## monoclinic FeCo₂Ni₅ [P2/m, No. 10]
PBEsol results
electronic density of states near the Fermi level (within about 0.4 eV): 1.153 states/eV per atom
spin polarisation near the Fermi level: -58.84 %
GH: 112.0 GPa
Hill-averaged Young's modulus: 289.1 GPa
highest Γ-point phonon frequency of the simulation cell: 289.0 cm^-1
highest spin magnetic moment among all atomic sites: 2.614 μ_B

## orthorhombic Cd₃Y₆Al₂In [Immm, No. 71]
rev-vdW-DF2 results
electronic density of states near the Fermi level (within about 0.4 eV): 0.689 states/eV per atom

## rhombohedral PdAl [R-3m, No. 166]
LAK results
electronic density of states near the Fermi level (within about 0.4 eV): 0.316 states/eV per atom

## tetragonal Ta₃AgAu [I4mm, No. 107]
PBEsol results
electronic density of states near the Fermi level (within about 0.4 eV): 0.589 states/eV per atom
highest Γ-point phonon frequency of the simulation cell: 183.2 cm^-1
ΔE_mix vs. I4/mmm Ta₃Au₂ and I4/mmm Ta₃Ag₂: -4.742 meV/atom